Hg3Mo8Se16 (R-3m) | r2SCAN+rVV10 | formation energy: -0.6 eV/atom
langbeinite-type Mg<sub>2</sub>O<sub>12</sub>S<sub>3</sub>Tl<sub>2</sub> | HSE06 | formation energy: -1.8 eV/atom
Hf<sub>2</sub>O<sub>6</sub>Te (P2<sub>1</sub>/c) | r2SCAN+D4 | formation energy: -2.9 eV/atom
As<sub>3</sub>Sb<sub>4</sub>Sn (R3m) | r2SCAN | formation energy: 0.0 eV/atom